At the r2SCAN+rVV10 level, the reaction AsH2* → AsH* + H* (decomposition of an adsorbed fragment; the group's H moves to a surface P atom that is three or more bonds from its site) at two bonded surface atoms (In-AsH2 and P-H) on InP (110) surface, otherwise clean (1.47 nm² cell) shows a Bader charge of reacting As (TS) of -0.14 e and a Bader charge of reacting H (TS) of 0.00 e.